{"compound": "a-InGaZnO4 at a low density of 4.75 g/cm³", "system": "24 Zn atoms, defect-free quenched configuration #8", "method": "HSE06 on r²SCAN geometries", "remark": "such values missed their lab check; a learned potential made the glass", "mean absolute C_Q(⁶⁷Zn) (all sites) [MHz]": 33.1, "average magnitude of C_Q(⁶⁷Zn) for the 5 Zn atoms bonded to 3 O [MHz]": 51.5, "average magnitude of C_Q(⁶⁷Zn) for the 17 Zn atoms bonded to 4 O [MHz]": 28.3}